{"compound": "gas-phase dissociative electron attachment e⁻ + Cu(OH)(Me-amd) → Cu(OH) + Me-amd⁻", "system": "Me-amd: N,N'-dimethylacetamidinato", "method": "PBE0-D3(BJ)//ωB97X-D3(BJ)", "remark": "not checked against measurements", "thermochemical threshold energy at 0 K [eV]": 1.21}
{"compound": "gas-phase dissociative ionization e⁻ + WO2(NMe2) → WO2⁺ + NMe2 + 2 e⁻", "method": "ωB97M-V//ωB97X-D3(BJ)", "remark": "not checked against measurements", "thermochemical threshold energy at 0 K [eV]": 13.13}